crystal, case, method, remark, C_Q(¹¹⁵In) [MHz]
amorphous InGaZnO4 (cooled at 270 K/ps), "In atom (bonded to 6 O; to 5 O without the defect; 3.95 Å from the defect) at interstitial H (charge -1; as H on metal; nearest metals Ga at 1.6 Å, Zn at 2.3 Å, Zn at 2.5 Å, In at 3.1 Å and Ga at 3.1 Å)", HSE06 on r2SCAN geometries, "such values missed their lab check, which had only other elements; a learned potential made the glass; usually not the lowest form at this charge", -226